We ran HSE on a Zn substitutional on Al complexed with a C substitutional on N (Zn(Al)–C(N)) in AlN (aluminum nitride) (charge -1, spin 1/2, about C3v symmetry, nucleus: Al with 4 N at 1.86 to 1.90 Å, 4.89 Å from the atom with the most spin, mean of 3 alike) (remark: the isotropic part lacks core polarization) and found that its ²⁷Al Fermi contact coupling A_iso is 4.17 MHz and its ²⁷Al dipolar hyperfine coupling b (A∥ = a_iso + 2b) is 0.80 MHz.